## substitutional B at a Si dangling-bond site with two C and one N back bonds near the nitrided SiO2/4H-SiC(11-20) interface, 0.7 Å into the 4H-SiC from interface 2
DFT (r2SCAN) results
remark: one site in one model; one charge is only metastable; the same calculation in HSE06 missed its lab check
(+1/0) charge transition level above the VBM of 4H-SiC: -1.10 eV
(0/-1) charge transition level above the VBM of 4H-SiC: 2.91 eV
(-1/-2) charge transition level above the VBM of 4H-SiC: 3.40 eV